Simulation summary

Compound	Symmetry	Theory	Result
SrAgAuIn	R3m	r2SCAN meta-GGA	ε″ (interband, 0.5 eV) 62; ε″ (interband, 0.75 eV) 35; ε″ (interband, 1 eV) 22; ε″ (interband, 1.25 eV) 14; ε″ (interband, 1.5 eV) 10; ε″ (interband, 2 eV) 4.9
K2GeBr4	Fdd2, #43	r2SCAN+rVV10 shifted to the HSE06 gap	static index of refraction (electronic only) 1.88; high-frequency dielectric constant 3.53; refractive index at 589 nm 1.95; zero-frequency electronic birefringence Δn(0) 0.069; optical anisotropy Δn (589 nm) 0.083; Abbe value 18
Gd2TiO5	P21/c	r2SCAN meta-GGA	largest sphere-integrated spin magnetisation 6.85 Bohr magnetons; energy of the lowest competing magnetic order relative to the lowest altermagnetic order -0.4 meV per magnetic atom
Ni2Pt3Ga3	P63/mcm, #193	r2SCAN meta-GGA	N(E_F) 0.38 per eV per atom
C10H9ClN4OS	P-1, #2	HSE06 hybrid DFT	calculated smallest direct gap 3.76 eV; calculated E_g^SOC 3.74 eV
Au3Sn2Ge2	C2/m	r2SCAN meta-GGA	V/N 21.9 A^3/atom
Rb3PrTm2Se6	C2/m, #12	r2SCAN+rVV10	occupation n_4p per Rb atom 6.0; Rb 4p-band center vs. VBM (occupied states) -10.50 eV; occupation n_5d per Pr atom 1.8; occupation n_5d per Tm atom 1.8; occupation n_4p per Se atom 4.9; Se 4p-band center vs. VBM (occupied states) -1.51 eV
Sr2GdCu2GaO7	Ima2, #46	r2SCAN+U	net magnetic moment μ 0.00 μ_B/atom